Calculated properties

We ran r2SCAN+rVV10 on the reaction N-H* + Ru(tmm)(CO)3 → N-Ru(CO)3(tmm·H)* (Ru(tmm)(CO)3 = tricarbonyl(trimethylenemethane)ruthenium) on amorphous Si₃N₄, surface groups: 4.3 NH₂/nm² + 4.3 NH/nm² (supercell area of 1.16 nm²) (remark: its edge-sharing tetrahedra may be unusually reactive; one patch of a glass that a learned potential made; the reference surface relaxed to a lower form; the slab has a lower form) and found that its length of the H-C bond created by the reaction, measured in the product is 1.09 angstrom and its length of the Ru-N bond created by the reaction, measured in the product is 2.12 angstrom.